Simulation summary

HSE06 gives V_O near the SiO2/4H-SiC(11-20) interface (2.0 Å into the amorphous SiO2 from interface 1, at a site bonded to 2 Si) (remark: one site in one model; a metastable level; the defect moves or rebonds away from this site; a nearby site is lower; a lower state of another sort isn't counted; the carrier is trapped on other atoms nearby; not converged with the cell's size; this method missed its lab check) an ε(-1/-2) − E_VBM, 4H-SiC of 1.93 eV, a thermodynamic charge-transition level ε(-1/-2) below the conduction-band minimum of 4H-SiC of 1.21 eV, an E_t − E_v (-1/-2), a-SiO2 of 4.29 eV and a (-1/-2) charge transition level below the CBM of amorphous SiO2 of 3.18 eV.